First-principles data

bismuth diselenide in P-1, pressurized to 2 GPa; rVV10; d_max from Bi to its first coordination shell 3.379 angstrom; volume change -7.162 %
Bi2In8Ag in C2/m, biaxially strained by -2.4% in the (100) plane; DFT (PBEsol); d_max from Bi to its first coordination shell 3.789 angstrom; strain component in the direction normal to (100) 5.147 %
La4Bi3Te in P2/c, -1% biaxial strain in the (100) plane; DFT (r2SCAN); d_max from Bi to its first coordination shell 3.306 angstrom; strain component in the direction normal to (100) 1.020 %
orthorhombic bismuth sulfide, uniaxial strain ε = -3% along [001]; r2SCAN+D3(BJ); d_max from Bi to its first coordination shell 3.414 angstrom; mean lateral strain ε_lat 0.864 %
Bi2Ba2O5 in Ima2, biaxially strained by -1.5% in the (001) plane; hybrid DFT (HSE06) (remark: doubtful: two programs disagree under PBEsol); d_max from Bi to its first coordination shell 2.660 angstrom
ε-bismuth oxide, uniaxial strain ε = -1% along [100]; DFT (r2SCAN); d_max from Bi to its first coordination shell 2.562 angstrom
BiCoLa2Ca in Imma; DFT (r2SCAN); d_max from Bi to its first coordination shell 3.806 angstrom
bismuth dioxide in C2/c, biaxially strained by +2% in the (001) plane; DFT (r2SCAN); d_max from Bi to its first coordination shell 2.314 angstrom; strain component in the direction normal to (001) -1.985 %